Simulation summary

LAK on r2SCAN geometries run on F-43m phase of AlSb with Be-for-Al substitution at 6.25% of the Al positions (doping level 1.1×10²¹ cm⁻³), periodic array of neutral dopants, at the undoped r2SCAN+rVV10 lattice, no spin-orbit coupling (remark: not checked against measurements) finished: Fermi-surface band velocity as a fraction of the undoped band's, corrected for folding by the dopant superlattice = 1.01, unfolded spectral weight at the Fermi level = 96 %, proportion of the band's wavefunction weight on Be sites at E = EF = 1.9 %, Fermi-surface band character from the original atom on the dopant site, before substitution = 1.0 %
HSE06 on r2SCAN geometries run on AlP (F-43m) with Se on 3.12% of the P sites (7.6×10²⁰ cm⁻³), periodic array of neutral dopants, at the undoped r2SCAN lattice, no spin-orbit coupling (remark: not checked against measurements) finished: Fermi-surface band velocity as a fraction of the undoped band's, corrected for folding by the dopant superlattice = 1.03, unfolded spectral weight at the Fermi level = 90 %, proportion of the band's wavefunction weight on Se sites at E = EF = 3.0 %, Fermi-surface band character from the original atom on the dopant site, before substitution = 1.4 %
r2SCAN run on heavily doped BAs (F-43m) with 1.56% substitution of B by Si ([Si] = 5.7×10²⁰ cm⁻³), periodic array of neutral dopants, at the undoped r2SCAN lattice, no spin-orbit coupling (remark: not checked against measurements) finished: Fermi-surface band velocity as a fraction of the undoped band's, corrected for folding by the dopant superlattice = 0.99, unfolded spectral weight at the Fermi level = 95 %, proportion of the band's wavefunction weight on Si sites at E = EF = 3.0 %, Fermi-surface band character from the original atom on the dopant site, before substitution = 0.7 %
LAK on r2SCAN geometries run on F-43m phase of BP with C-for-B substitution at 6.25% of the B positions (doping level 2.7×10²¹ cm⁻³), periodic array of neutral dopants, at the undoped r2SCAN lattice, no spin-orbit coupling (remark: not checked against measurements) finished: Fermi-surface band velocity as a fraction of the undoped band's, corrected for folding by the dopant superlattice = 0.97, unfolded spectral weight at the Fermi level = 80 %, proportion of the band's wavefunction weight on C sites at E = EF = 7.5 %, Fermi-surface band character from the original atom on the dopant site, before substitution = 2.3 %
r2SCAN run on GaP (F-43m) with Sn on 1.56% of the Ga sites (3.9×10²⁰ cm⁻³), periodic array of neutral dopants, at the undoped r2SCAN lattice, no spin-orbit coupling (remark: not checked against measurements) finished: Fermi-surface band velocity as a fraction of the undoped band's, corrected for folding by the dopant superlattice = 0.97, unfolded spectral weight at the Fermi level = 90 %, proportion of the band's wavefunction weight on Sn sites at E = EF = 6.0 %, Fermi-surface band character from the original atom on the dopant site, before substitution = 1.0 %
LAK on r2SCAN geometries run on β-Ga2O3 (C2/m) with As on 1.67% of the Ga sites (6.3×10²⁰ cm⁻³), periodic array of neutral dopants, site beside 6 O, at the undoped r2SCAN lattice, site symmetry m, no spin-orbit coupling (remark: not checked against measurements; another form is close in energy, and other methods may prefer it) finished: v_doped/v_undoped (conduction band velocity, supercell folding corrected, at the filling level for one electron per dopant) = 0.96, spectral weight of the unfolded conduction band at the level corresponding to one electron per dopant = 93 %, proportion of conduction-band wavefunction weight on As sites at EF assuming one electron per dopant = 1.0 %, projected weight of the undoped conduction band on the atom to be replaced, at the level one electron per dopant would reach = 0.9 %
TASK on r2SCAN geometries run on Pb-doped 3C-SiC (F-43m) with 3.12% of the C sites substituted (1.5×10²¹ cm⁻³), periodic array of neutral dopants, at the undoped r2SCAN lattice, no spin-orbit coupling (remark: not checked against measurements) finished: v_doped/v_undoped (conduction band velocity, supercell folding corrected, at the filling level for one electron per dopant) = 1.02, spectral weight of the unfolded conduction band at the level corresponding to one electron per dopant = 75 %, proportion of conduction-band wavefunction weight on Pb sites at EF assuming one electron per dopant = 5.9 %, projected weight of the undoped conduction band on the atom to be replaced, at the level one electron per dopant would reach = 0.9 %
r2SCAN on r2SCAN+rVV10 geometries run on 2H-WS2 (P63/mmc) with Se on 1% of the S sites (3.7×10²⁰ cm⁻³), bulk layered crystal, periodic array of neutral dopants, at the undoped r2SCAN+rVV10 lattice, no spin-orbit coupling (remark: not checked against measurements) finished: v_doped/v_undoped (conduction band velocity, supercell folding corrected, at the filling level for one electron per dopant) = 1.01, spectral weight of the unfolded conduction band at the level corresponding to one electron per dopant = 100 %, proportion of conduction-band wavefunction weight on Se sites at EF assuming one electron per dopant = 0.4 %, projected weight of the undoped conduction band on the atom to be replaced, at the level one electron per dopant would reach = 0.3 %
TASK on r2SCAN geometries run on SrTiO3 in the cubic Pm-3m structure with 6.25% of the Ti atoms replaced by Ge (1.0×10²¹ cm⁻³), periodic array of neutral dopants, at the undoped r2SCAN lattice, no spin-orbit coupling (remark: not checked against measurements) finished: v_doped/v_undoped (conduction band velocity, supercell folding corrected, at the filling level for one electron per dopant) = 1, spectral weight of the unfolded conduction band at the level corresponding to one electron per dopant = 75 %, proportion of conduction-band wavefunction weight on Ge sites at EF assuming one electron per dopant = 0.0 %, projected weight of the undoped conduction band on the atom to be replaced, at the level one electron per dopant would reach = 6.0 %
r2SCAN run on InAlP2 in space group P-4m2 doped to 1.4×10²¹ cm⁻³ with Se on the P sublattice (6.25% of sites), ordered alloy, periodic array of neutral dopants, at the undoped r2SCAN lattice, no spin-orbit coupling (remark: not checked against measurements) finished: Fermi-surface band velocity as a fraction of the undoped band's, corrected for folding by the dopant superlattice = 1.01, unfolded spectral weight at the Fermi level = 94 %, proportion of the band's wavefunction weight on Se sites at E = EF = 3.2 %, Fermi-surface band character from the original atom on the dopant site, before substitution = 2.1 %
HSE06 on r2SCAN geometries run on AlP (F-43m) with Mg on 1.56% of the Al sites (3.8×10²⁰ cm⁻³), periodic array of neutral dopants, at the undoped r2SCAN lattice, no spin-orbit coupling (remark: not checked against measurements; its carriers are neither clearly free nor bound) finished: unfolded valence-band group velocity relative to the undoped host at the one-hole-per-dopant Fermi level = 0.86, spectral weight remaining in the unfolded VB where the Fermi level would lie for one hole per dopant = 76 %, percentage of valence-band character on Mg at the hole Fermi level for one hole per dopant = 1.1 %, replaced-atom fraction of the undoped host valence band at the level that one hole per dopant would reach = 0.3 %
HSE06 on r2SCAN geometries run on F-43m phase of BAs with Zn-for-B substitution at 3.12% of the B positions (doping level 1.1×10²¹ cm⁻³), periodic array of neutral dopants, at the undoped r2SCAN lattice, no spin-orbit coupling (remark: not checked against measurements) finished: Fermi-surface band velocity as a fraction of the undoped band's, corrected for folding by the dopant superlattice = 0.96, unfolded spectral weight at the Fermi level = 75 %, proportion of the band's wavefunction weight on Zn sites at E = EF = 6.5 %, Fermi-surface band character from the original atom on the dopant site, before substitution = 1.4 %